Simulation summary

Within a calculation of masses (PBEsol's bands fitted to HSE06's, with spin-orbit coupling), InAlTe₃ [Cc] is found to have an assured electron density-of-states effective mass (HSE06) of 0.51 m₀.
ZrSeS [P-3m1] was studied in a calculation of masses (PBEsol's bands fitted to HSE06's, without spin-orbit coupling), where its assured electron density-of-states effective mass (HSE06) equals 1.96 m₀.
TlBr [Cmcm] was studied in a calculation of masses (PBEsol's bands fitted to HSE06's, with spin-orbit coupling), where its assured electron density-of-states effective mass (HSE06) equals 0.52 m₀.
Within a calculation of masses (PBEsol's bands fitted to HSE06's, without spin-orbit coupling), Ca₃PCl₃ [Pm3̄m] is found to have an assured electron density-of-states effective mass (HSE06) of 1.26 m₀.